DFT results

Formula & Symmetry & Case & Theory & Remark & CBM depth below vacuum [eV] \\
\hline
Mo2WS4Te2 & Cm, No. 8 & 2D form, 2 layers & SOGGA & - & 3.8 \\
InCaClBr2 & Cmcm, No. 63 & (1 1 0) slab, 12.2 Å film & HSE06 & - & 2.6 \\
Ga3N2P & P3m1, No. 156 & (11-20) slab, 5.1 Å film & PBEsol & - & 4.4 \\
TiZrMgO5 & C2/m, No. 12 & (0 0 1) slab, 10.2 Å film & PBEsol & - & 3.8 \\
Na2CdSiSe4 & I-4 & (100) surface, 6.7 Å film & HSE06 & - & 3.2 \\
ordered Ga0.5Al0.5P0.25Sb0.75 & Cm, No. 8 & (0 1 0) slab, 6.3 Å film & r²SCAN & - & 4.8 \\
Ba2AuP & Fm-3m & (110) surface, 16.5 Å film & r²SCAN & - & 2.2 \\
OsRbCsO4 & I-4, No. 82 & (1 0 0) slab, 6.6 Å film & r²SCAN & - & 2.2 \\
NaBGeO4 & I-4 & (100) surface, 12.1 Å film & HSE06 & - & 3.6 \\
AsO2 & Pnma, No. 62 & 2D form, 2 layers & rev-vdW-DF2 & - & 5.6 \\
ordered GaTe0.25Se0.25S0.5 & - & As at the Se position (AsSe) in a sheet, 1 in 4 & HSEsol & doubtful & 5.2 \\
CdAg2GeSeTe3 & Cm, No. 8 & (0 1 0) slab, 13.3 Å film & r²SCAN & - & 4.6 \\